First-principles data

GGA-PBEsol gives Li1 O3 Ru1 in P21/c, monoclinic an average volume per atom of 14.6 Å^3/atom.

MACE-MPA-0 (machine-learned potential) gives Hf1 Ni1 Si4 Zr2 in Pm, monoclinic an average volume per atom of 16.3 Å^3/atom.

r²SCAN gives SnPtS2Te2 in Imm2 an average volume per atom of 26.7 Å^3/atom.

PET-OMat-S (machine-learned potential) gives Cu2 Fe1 Pt9 in P4/mmm, tetragonal an average volume per atom of 14.7 Å^3/atom.